| Crystal | Theory | Remark | Dielectric constant (electronic part) | Static permittivity ε$_{s}$ |
|---|---|---|---|---|
| amorphous InSnZnO$_{x}$ (In:Sn:Zn = 38:36:26) | r²SCAN+rVV10 | a learned potential made the glass | 4.35 | 16.4 |
| amorphous indium tin gallium oxide (Sn/(In+Sn+Ga) = 0.17, Ga/(In+Sn+Ga) = 0.06) | r²SCAN+rVV10 | a learned potential made the glass | 4.45 | 17.8 |
| amorphous LaLuO$_{x}$ (La:Lu = 77:23) | r²SCAN+rVV10 | a learned potential made the glass | 4.23 | 23.9 |
| amorphous Ge25Sb17Se44Te14 | r²SCAN+rVV10 | a learned potential made the glass | 10.7 | 22.8 |
| amorphous Si$_{0.61}$La$_{0.39}$O$_{1.8}$ | r²SCAN+rVV10 | a learned potential made the glass | 3.05 | 12.0 |
| amorphous Al₂O₃–ZrO₂–La₂O₃–TiO₂ (43.8 mol% Al₂O₃, 26.6 mol% ZrO₂, 12.5 mol% La₂O₃, 17.2 mol% TiO₂) | r²SCAN+rVV10 | a learned potential made the glass | 3.65 | 14.3 |
| amorphous hafnium aluminum silicon oxynitride (Hf$_{0.68}$Al$_{0.17}$Si$_{0.15}$O$_{0.766}$N$_{0.766}$) | r²SCAN+rVV10 | a learned potential made the glass | 5.18 | 19.0 |
| amorphous Al$_{0.73}$Ta$_{0.27}$O$_{1.77}$ | r²SCAN+rVV10 | a learned potential made the glass | 3.27 | 10.7 |
| amorphous Si$_{0.6}$Sr$_{0.4}$O$_{1.6}$ | r²SCAN+rVV10 | a learned potential made the glass | 2.62 | 8.77 |
| amorphous As18S82 | r²SCAN+rVV10 | a learned potential made the glass | 5.20 | 6.22 |
| amorphous Ti73Bi27 oxide | r²SCAN+rVV10 | a learned potential made the glass | 5.53 | 37.6 |
| amorphous silicon boron oxynitride (Si$_{0.87}$B$_{0.13}$O$_{0.648}$N$_{0.858}$) | r²SCAN+rVV10 | a learned potential made the glass | 3.18 | 6.18 |